Simulation summary

Task: estimate the DFT-PBEsol result for MgZnW<sub>2</sub>O<sub>8</sub> (#3) (remark: doubtful).
Answer: directionally averaged hole effective mass (harmonic mean) 2.224 m_0